Task: estimate the r2SCAN result for a Zn atom (bonded to 4 O; 3.60 Å from the defect) at an O vacancy (charge 0; the missing O was bonded to 1 Ga and 2 Zn; nearest metals Ga at 1.5 Å, Zn at 1.5 Å, Zn at 2.2 Å, Ga at 3.2 Å and Ga at 3.6 Å) in InGaZnO4 with an amorphous structure (remark: such values missed their lab check; a learned potential made the glass).
Answer: quadrupole coupling C_Q of ⁶⁷Zn 14.4 MHz and field-gradient asymmetry η 0.44

Task: estimate the r2SCAN+rVV10 result for a Cl atom (in Cl2HHf; bonded to Hf; one of 2 alike) of the adsorbed product of the step O-HfCl3* + H2 → O-HfHCl2* + HCl (earlier: HfCl4 binds at O-H and loses Cl as HCl) on (101)-oriented α-cristobalite SiO2 with a single-silanol surface concentration of 4.9 × 10¹⁴ cm⁻² (0.61 nm⁻² coverage) (remark: the product may have lower forms).
Answer: bond length Cl-Hf 2.32 Å and height above the adsorbate-free surface's top heavy atom 3.0 Å

Task: estimate the rev-vdW-DF2 result for MoH2Cp adsorbed on Mo(110).
Answer: shortest bond from adsorbate Mo to surface Mo 2.49 Å, shortest bond from adsorbate H to surface Mo 1.97 Å, longest Mo-C bond length within the adsorbate 2.40 Å, longest C-C bond length within the adsorbate 1.43 Å and Mo-H bond length within the adsorbate 1.90 Å

Task: estimate the transition-state theory on rev-vdW-DF2//r2SCAN+rVV10 result for the etch step *PtF3 + *F → PtF4(g) (the Pt is an adatom, and takes F from the terrace) on Pt(111) with 3.7 F per nm² on its terrace (1.07 nm² cell) (remark: not checked against measurements; its electronic state is in doubt; the products lie above the transition state).
Answer: log10 of the rate constant of crossing the barrier in s⁻¹ (25 °C) 2.7, log10 of the rate constant of crossing the barrier in s⁻¹ (250 °C) 7.1 and log10 of the rate constant of crossing the barrier in s⁻¹ (600 °C) 9.5